Simulation summary

Crystal, Space group, System, Theory, Remark, Result
ZrO2 (polar orthorhombic Pca2₁) doped with Be on 3.12% of the cation sublattice and charge-balanced by vacancies on 1.56% of O sites, -, "polar-phase (111) in-plane lattice, ε∥ = +2%, this phase in its lowest-energy epitaxial orientation, single quasirandom Zr31BeO63 supercell", HSE06 on r2SCAN+rVV10 geometries, not checked against measurements, calculated bandgap energy (counting any defect levels) 5.30 eV
"diamond(111), with one H on each top C atom, after replacing 4.6 H per nm² by Cl", -, "removal of one surface atom as CCl2(g), simulation cell with a 0.88 nm² cross-section parallel to the surface", rev-vdW-DF2//r2SCAN+rVV10, not checked against measurements; an upper bound, "removal energy at the easiest site found, with any ligands taken from the surface 9.90 eV"
"hydroxylated anatase TiO2(001), OH_t density = 4.7 nm⁻² (t = terminal)", -, "reaction O-H* + Ti(C5Me5)(OMe)3 → O-Ti(C5Me5)(OMe)2* + MeOH (first ligand exchange), cell cross-section 1.28 nm² parallel to the surface", r2SCAN+rVV10, -, q_Bader of the reacting H atom at the TS 0.65 e; q_Bader of the reacting Ti atom at the TS 2.12 e
"thermal ALD of Ir on Ir(100) from Ir(CH2CHCH2)3, then O2", -, "doses: 10 Pa for 2 s then 100 Pa for 10 s, with 5 s purges", a mean-field microkinetic model on r2SCAN+rVV10//rev-vdW-DF2 (worse than guessing on published processes), "this model missed its lab check; the model has no sink for the precursor's carbon, so any that stays limits growth; no sign that the precursor is stable", "ALD process window, max. temperature (50–400 °C scanned) 400 °C"
amorphous HfO2 surface model (OH coverage = 6.7 nm⁻²), -, "band of the bend of OH bonded to Hf (one mode per cell) at the reacting site before the step O-H* + MoO2Cl2 → O-MoO2Cl* + HCl, cell covering 1.2 square nanometres", r2SCAN+rVV10, "such values missed their lab check in r2SCAN+rVV10; one small patch, and a learned potential made the glass", harmonic frequency 822 cm^-1; harmonic frequency of the deuterated isotopologue (D replacing H) 612 cm^-1
Sn, I41/amd, "β-tin type, [001] shear on (010), remaining stresses relaxed to zero", GGA-PBEsol, "so low a stress is rough, and there may be a later peak; past the peak, where the crystal may have given way", shear component of the Cauchy stress at an imposed shear strain of 7.9% 1.02 GPa
"silicon dangling bond back-bonded to three N atoms with an H atom added, near the interface of Si3N4 on GaN(1-100)", -, at a depth of 4.5 Å in amorphous Si3N4 from interface 1, HSE, one site in one model, "net spin moment, q = +1 1 μ_B; Hirshfeld spin population of the most spin-polarized atom, N, charge state +1 0.46 μ_B"
amorphous SnO2, -, "one Ar atom, at one cell's bottleneck, centred 1.53 Å from the nearest atom of the undisturbed glass, closest contact Ar to O 2.51 Å, at the transition state", r2SCAN+rVV10, "a learned potential made the glass; bonds of the glass change; what the saddle joins is unconfirmed; a lower path may be missing; the top is approximate, as no saddle converged", q_Bader(Ar) -0.03 e; maximum atomic displacement of the glass 1.34 angstrom; glass strain energy 3.00 eV
RuSi, Pm-3m, "added Ga atom, having taken the site of one Si, which it pushed off", r²SCAN, -, magnetic moment on the Ga atom 0 μ_B; trace of the relaxation volume tensor 26.1 Å3; closest Ga-Ru contact 2.59 angstrom; closest Ga-Si contact 2.70 angstrom
4H-SiC, -, "complex of a Ga-on-Si substitution and an O-on-C substitution, energetically preferred configuration in each charge state", DD-r2SCAN, not checked against measurements, "(-/0) level relative to the valence band maximum 3.13 eV; dε(0/-1)/dP, referenced to the VBM 10 meV/GPa; pressure coefficient of the (0/-1) transition level relative to the conduction band, as depth below the CBM -7 meV/GPa"
CoSi, P213, H migration by the interstitial mechanism, RPBE on rescaled r2SCAN geometries, "not checked against measurements; one hop wasn't confirmed by a DFT saddle, so a barrier may be higher", activation barrier for 3D migration neglecting zero-point vibrational energy 0.86 eV; migration energy Em for three-dimensional diffusion including r2SCAN ZPE 0.86 eV
wurtzite GaN, P63mc, "Fe on Ga's site next to O on N's site, in its lowest form at each charge", r²SCAN, not checked against measurements, "(0/+) level relative to the valence band maximum 1.69 eV; dε(+1/0)/dP, referenced to the VBM 5 meV/GPa; pressure coefficient of the (+1/0) transition level relative to the conduction band, as depth below the CBM 30 meV/GPa"
hydroxylated α-Al2O3(0001) surface with 15.3 bridging OH groups per nm², -, "C atom (in a molecule with no bond to the surface; bonded to 2 H, C and Ru; one of 2 alike) of intact adsorbed tricarbonyl(2,3-dimethylbutadiene)ruthenium, adsorbed at a surface density of 0.73 × 10¹⁴ per cm²", HSE06 ΔSCF on r2SCAN+rVV10 geometries, "its lab check passed, but had no case like this", "C 1s core-level binding energy (CLBE, from the surface's pre-adsorption vacuum level, aligned to one measured peak) 288.53 eV"
Ni3Si, Pm-3m, "Zn-on-Ni substitution, element-rich limits at μi = μi(pure element) or where a vacancy formation energy reaches zero, other compounds neglected", optB86b-vdW on r2SCAN geometries, not checked against measurements, "solution energy of Zn under Ni-rich conditions, relative to bulk Zn 0.36 eV; solution energy of Zn under Si-rich conditions, relative to bulk Zn -0.24 eV"
HfC, Fm-3m, "B trapped at a vacancy of Hf, B next to 4 C, host C displaced off the lattice sites, including the vacancy's formation, B taken from α-rhombohedral B, removed Hf referred to the pure element", RPBE on rescaled r2SCAN geometries, not checked against measurements, dissolution energy neglecting zero-point vibrations 6.42 eV
amorphous InGaZnO4 surface model (OH coverage = 6.9 nm⁻²), -, "band of the bend of OH bonded to In and Zn (the higher in wavenumber of 2 such; one mode per cell) at the reacting site after the step O-H* + O-AlMe2* → (O)2AlMe* + CH4 (earlier: AlMe3 monomer binds at O-H and loses Me as CH4), cell covering 1.2 square nanometres", r2SCAN+rVV10, "not checked against measurements; one small patch, and a learned potential made the glass; noisy force constants; the product may have lower forms", surface-normal component of the infrared intensity per cell 1.7 km/mol
α-cristobalite SiO2(101) surface with a single-silanol density of 4.9 nm⁻², -, "reaction O-Fe(iPr-amd)* + H2O + H2O → O-Fe(OH)* + HiPr-amd + H2O (co-reactant's ligand exchange; following O-H* + Fe(iPr-amd)2 → O-Fe(iPr-amd)* + HiPr-amd; the grafted Fe is bonded to one O and one OH of the surface; iPr-amd = N,N'-diisopropylacetamidinato), cell cross-section 1.63 nm² parallel to the surface", r2SCAN+rVV10, -, formed Fe-O bond length in the final state (FS) 1.79 angstrom
non-crystalline In–Ga–Zn oxide with [In]:[Ga]:[Zn] = 1:1:2, -, "O atom (neighbours Zn at 1.91 Å (which has 4 O), Zn at 1.93 Å (4 O), In at 2.06 Å (5 O)), quenched, defect-free, sample ID 7", r2SCAN ΔSCF, not checked against measurements; a learned potential made the glass, O 1s XPS binding energy shift vs. the mean over O atoms in the defect-free film -0.39 eV
Ge, Fd-3m, "Cu_Ge at the perfect screw dislocation, Burgers vector 1/2⟨110⟩, line along ⟨110⟩, core structure: glide set, reconstructed with a double period, one defect per 16.1 Å of line", r²SCAN, -, "nearest-neighbor distance of Cu at the dislocation core, charge state -1 2.35 angstrom; Löwdin charge on Cu at the dislocation core in charge state -1 0.76 e; distance of the lowest-energy site from the dislocation core centre, charge state -1 3.0 angstrom; Voronoi excess volume, before segregation, of its most favourable core site at charge -1 5.4 %"
ordered Hf0.5Zr0.5O2, Pc, "complex of a N-on-O substitution and an Y-on-Zr substitution, polar o-phase, alternating Hf/Zr (001) layers, q = +2, 3-coordinate O site, defect point group C1", RPBE at r2SCAN's lattice, the structure may be metastable in r2SCAN, ⟨d(N–O)⟩ over 2 O neighbors of the defect N 1.479 angstrom
wet-etch step in which aqueous OH⁻ breaks the Ta-O bond of the Ta2O5 cluster model TaO(OH)2-OTaO(OH)2, -, "etchant at 1 mol/L, no additional explicit waters, hydrolysis path", PBE0-D3(BJ)/SMD//B3LYP-D4, "this method missed its lab check; the change with temperature is unreliable; rough, as its top isn't a saddle; the metal has fewer neighbors than in many solids, so may react far more easily than its film; the metal may hold too few waters; with so few waters the barrier may be far off; ωB97M-V's barriers on metals are below measured ones; forms with a further bridge, which can be much lower, were left out", log10 of the Eyring rate constant per bond (s⁻¹) at 80 °C and 1 M etchant 3.5
a-Ga-Zn-O (cation ratio Ga:Zn = 1:2), -, "Zn atom (bonded to 5 O; 2.76 Å from the defect) at interstitial H (charge -1; as a hydroxyl; nearest metals Ga at 2.5 Å, Zn at 2.6 Å, Zn at 2.7 Å, Zn at 2.8 Å and Ga at 2.8 Å)", LAK on r2SCAN geometries, "such values missed their lab check; a learned potential made the glass; metals trap two of the electrons, and in HSE06 such forms are almost never as stable as charge +1; the sign means little, as η is near 1", ⁶⁷Zn quadrupole coupling constant (C_Q) 19.6 MHz
"O interstitial near the interface of SiO2 on the (0001) and (000-1) faces of 4H-SiC, model 3", -, "Si-face 4H-SiC(0001)/SiO2 interface 1, 5.6 Å on the 4H-SiC side, 1 C + 2 Si coordination for charge +2, 4 Si coordination for charge -2", HISS, one site in one model; one charge is only metastable; a charge may be bound only by the small cell; the same calculation in HSE06 missed its lab check, position of the 0/-1 charge transition level relative to the valence-band maximum of 4H-SiC 4.10 eV
lone Mo adatom at a square-microfaceted A step on Al(111), -, -, RPBE, "the same calculation in r2SCAN+rVV10 missed its lab check on barriers; the adatom is metastable, as it's lower once it enters or rearranges the surface", "hopping activation energy on the upper side of the step, on the terrace 0.212 eV; energy barrier for hops parallel to the step, at its lower edge 0.540 eV; energy barrier for an adatom at the upper step edge to hop down to the lower terrace 0.986 eV; additional step-edge barrier for hopping down, taken as descent saddle energy minus terrace saddle energy 0.644 eV; step-descent barrier by exchange, from the upper step edge 0.004 eV; Ehrlich–Schwöbel barrier via atomic exchange (saddle-point energy at the step minus that on the terrace) -0.338 eV"